Computed values

Within DFT-PBEsol, Ca2ZrTiO6 in P4mm is found to have a D_calc of 4.018 g/cm3, a mean NN distance of 1.996 Å, a length of lattice vector a of 5.504 Å, a c-axis lattice parameter of 4.300 Å and a mean distance between the calcium site and the 12 closest atoms of 2.829 Å.
Within DFT-r2SCAN, Ga3Te2S in P-3m1 (ordered, space group P3m1, 17% unlike pairs) is found to have a D_calc of 6.036 g/cm3, a mean NN distance of 2.764 Å, a length of lattice vector a of 4.015 Å and a c-axis lattice parameter of 19.56 Å.
Within DFT-PBEsol, Ag2PbSnS4 in C2/m is found to have a D_calc of 6.891 g/cm3, a mean NN distance of 2.671 Å, a length of lattice vector a of 12.47 Å, a unit cell dimension b of 3.872 Å, a c-axis lattice parameter of 6.810 Å and a conventional unit-cell parameter β of 101.0 deg.
Within DFT-PBE, CsYSn2O6 in P4/mmm is found to have a D_calc of 6.570 g/cm3, a mean NN distance of 2.215 Å, a length of lattice vector a of 4.126 Å, a c-axis lattice parameter of 8.243 Å and a mean distance between the tin site and the 6 closest atoms of 2.085 Å.
MnPt2Ni9 in Cmmm was studied in DFT-PBE, where its D_calc equals 11.27 g/cm3, its mean NN distance equals 2.531 Å, its length of lattice vector a equals 5.131 Å, its unit cell dimension b equals 15.40 Å, its c-axis lattice parameter equals 3.631 Å and its mean distance between the manganese site and the 12 closest atoms equals 2.539 Å.
Within DFT-PBEsol, NbSi5C5Sn in Pm is found to have a D_calc of 4.207 g/cm3, a mean NN distance of 1.909 Å, a length of lattice vector a of 5.342 Å, a unit cell dimension b of 3.085 Å, a c-axis lattice parameter of 9.891 Å and a conventional unit-cell parameter β of 93.81 deg.
Within DFT-PBEsol, CdO in Fm-3m is found to have a D_calc of 8.201 g/cm3, a mean NN distance of 2.351 Å, a length of lattice vector a of 4.703 Å and a mean distance between the cadmium site and the 6 closest atoms of 2.351 Å. Experimentally, it has a density of 8.15 g/cm³ (293 K, crystalline) and a = 4.7 Å.
LiNbO3 in C2/m was studied in DFT-PBE, where its D_calc equals 3.876 g/cm3, its mean NN distance equals 1.971 Å, its length of lattice vector a equals 5.093 Å, its unit cell dimension b equals 9.768 Å, its c-axis lattice parameter equals 5.161 Å and its conventional unit-cell parameter β equals 99.25 deg. When LiNbO3 (trigonal, R3c) is measured, the density is 4.64 g/cm³ (X-ray density).
CsC8 in P6/mmm was studied in DFT-PBEsol, where its D_calc equals 3.002 g/cm3, its mean NN distance equals 1.638 Å, its length of lattice vector a equals 4.958 Å, its c-axis lattice parameter equals 5.950 Å and its mean distance between the cesium site and the 12 closest atoms equals 3.301 Å.
ordered In0.5Al0.5Sb in R3m was studied in DFT-PBEsol, where its D_calc equals 5.019 g/cm3, its mean NN distance equals 2.706 Å, its length of lattice vector a equals 4.484 Å, its c-axis lattice parameter equals 21.97 Å and its mean distance between the indium site and the 4 closest atoms equals 2.792 Å.
Within DFT-PBEsol, HfWN2 in P-6m2 is found to have a D_calc of 15.26 g/cm3, a mean NN distance of 2.175 Å, a length of lattice vector a of 2.942 Å, a c-axis lattice parameter of 5.666 Å and a mean distance between the tungsten site and the 6 closest atoms of 2.136 Å.
Hg3NF3 in Pm-3m was studied in DFT-PBEsol, where its D_calc equals 10.17 g/cm3, its mean NN distance equals 2.395 Å, its length of lattice vector a equals 4.789 Å and its mean distance between the mercury site and the 6 closest atoms equals 2.395 Å.
Within DFT-PBEsol, MgCdHgSe3 in P3m1 is found to have a D_calc of 5.727 g/cm3, a mean NN distance of 2.609 Å, a length of lattice vector a of 4.294 Å, a c-axis lattice parameter of 10.43 Å and a mean distance between the selenium site and the 4 closest atoms of 2.623 Å.
3R-NbS2 in R3m was studied in PBE+D3(BJ), where its D_calc equals 4.707 g/cm3, its mean NN distance equals 2.464 Å, its length of lattice vector a equals 3.299 Å, its c-axis lattice parameter equals 17.63 Å and its mean distance between the niobium site and the 6 closest atoms equals 2.465 Å. Experimentally, NbS2 (R3m) has a density of 4.4 g/cm³ (rhombohedral, 298 K) and a = 3.33, c = 17.91 Å (rhombohedral).
Mn4H5 in P-42m was studied in DFT-PBE, where its D_calc equals 5.457 g/cm3, its mean NN distance equals 1.773 Å, its length of lattice vector a equals 4.008 Å, its c-axis lattice parameter equals 4.258 Å and its mean distance between the manganese site and the 5 closest atoms equals 1.780 Å.
Within DFT-PBEsol, Fe4N in Pm-3m (uniaxial strain ∥ [001]: +0.5%) is found to have a D_calc of 7.767 g/cm3 and a mean lateral strain ε_lat of -0.139 %. Experiment gives unstrained Fe4N (roaldite, γ', Pm-3m) a density of 7.21 g/cm³.
WC-type TaC in P-6m2 was studied in DFT-PBEsol, where its D_calc equals 14.12 g/cm3, its mean NN distance equals 2.258 Å, its length of lattice vector a equals 3.027 Å, its c-axis lattice parameter equals 2.859 Å and its smallest separation between any tantalum atom and another atom equals 2.258 Å. In the lab, TaC (fcc, Fm-3m) shows a density of 14.5 g/cm³.
Within rev-vdW-DF2, GaInBN3 in P3m1 is found to have a D_calc of 5.391 g/cm3, a mean NN distance of 1.930 Å, a length of lattice vector a of 2.907 Å, a c-axis lattice parameter of 19.98 Å and a mean distance between the indium site and the 3 closest atoms of 2.300 Å.
CdZnNb2Se7 in C2 was studied in DFT-PBEsol, where its D_calc equals 5.214 g/cm3, its mean NN distance equals 2.416 Å, its length of lattice vector a equals 7.786 Å, its unit cell dimension b equals 11.35 Å, its c-axis lattice parameter equals 6.665 Å and its conventional unit-cell parameter β equals 97.72 deg.
Within DFT-PBEsol, ordered Mg0.75Zn0.25SiP2 in P1 is found to have a D_calc of 2.546 g/cm3, a mean NN distance of 2.299 Å, a length of lattice vector a of 6.295 Å, a unit cell dimension b of 6.539 Å, a c-axis lattice parameter of 7.897 Å and a mean distance between the phosphorus site and the 2 closest atoms of 2.252 Å.
Within DFT-r2SCAN, Ga4C in Pm-3m is found to have a D_calc of 6.054 g/cm3, a mean NN distance of 2.331 Å, a length of lattice vector a of 4.305 Å and a smallest separation between any gallium atom and another atom of 2.153 Å.
Within DFT-PBEsol, MnFePd6 in Fm-3m is found to have a D_calc of 11.00 g/cm3, a mean NN distance of 2.714 Å, a length of lattice vector a of 7.677 Å and a mean distance between the palladium site and the 12 closest atoms of 2.714 Å.
Within DFT-PBE, Nb3AsP2 in Cm (Cm order with 50% unlike pairs) is found to have a D_calc of 6.956 g/cm3, a mean NN distance of 2.555 Å, a length of lattice vector a of 12.03 Å, a unit cell dimension b of 3.383 Å, a c-axis lattice parameter of 10.16 Å and a conventional unit-cell parameter β of 106.3 deg.
Ca2NCl in P-3m1 was studied in DFT-PBEsol, where its D_calc equals 2.881 g/cm3, its mean NN distance equals 2.550 Å, its length of lattice vector a equals 3.566 Å, its c-axis lattice parameter equals 6.783 Å and its mean distance between the chlorine site and the 6 closest atoms equals 2.970 Å.
Si7C in P-43m (uniaxial strain ∥ [001]: +1%) was studied in DFT-PBE, where its D_calc equals 2.451 g/cm3, its mean NN distance equals 2.145 Å, its shortest Si–neighbor distance in the first coordination shell equals 2.027 Å, its maximum first-shell bond length around silicon equals 2.343 Å and its mean lateral strain ε_lat equals -0.271 %.
Within DFT-PBE, Sn2AlTaO6 in P4/mmm is found to have a D_calc of 7.272 g/cm3, a mean NN distance of 2.086 Å, a length of lattice vector a of 3.964 Å, a c-axis lattice parameter of 7.868 Å and a mean distance between the tin site and the 17 closest atoms of 2.943 Å.
ordered GaP0.5As0.5 in P3m1 was studied in DFT (LDA), where its D_calc equals 4.906 g/cm3, its mean NN distance equals 2.365 Å, its length of lattice vector a equals 3.886 Å, its c-axis lattice parameter equals 19.05 Å and its mean distance between the gallium site and the 4 closest atoms equals 2.380 Å.
ordered AuGaSe1.5Te0.5 in P3m1 was studied in PBE+D3(BJ), where its D_calc equals 7.614 g/cm3, its mean NN distance equals 2.514 Å, its length of lattice vector a equals 3.809 Å, its c-axis lattice parameter equals 15.59 Å and its mean distance between the gold site and the 4 closest atoms equals 2.579 Å.
3C-SiC in F-43m (-1% biaxial strain in the (001) plane) was studied in DFT-PBE, where its D_calc equals 3.214 g/cm3, its mean NN distance equals 1.888 Å, its shortest C–neighbor distance in the first coordination shell equals 1.888 Å, its maximum first-shell bond length around carbon equals 1.888 Å and its lattice strain Δd/d0 of the (001) planes equals 0.654 %. Experimentally, unstrained SiC (β, fcc, F-43m) has a density of 3.17 g/cm³.
Within PBE+D3(BJ), TaW2ReS8 in Pmm2 is found to have a D_calc of 7.915 g/cm3, a mean NN distance of 2.406 Å, a length of lattice vector a of 3.203 Å, a unit cell dimension b of 11.77 Å, a c-axis lattice parameter of 5.515 Å and a mean distance between the rhenium site and the 6 closest atoms of 2.396 Å.
Within DFT-PBE, ZrWNi in Imma (alternating spin-up and spin-down (001) planes) is found to have a D_calc of 11.20 g/cm3 and a mean NN distance of 2.711 Å.
HfSn3S8 in P2/m was studied in PBE+D3(BJ), where its D_calc equals 4.890 g/cm3, its mean NN distance equals 2.565 Å, its length of lattice vector a equals 6.353 Å, its unit cell dimension b equals 3.645 Å, its c-axis lattice parameter equals 11.60 Å and its conventional unit-cell parameter β equals 90.80 deg.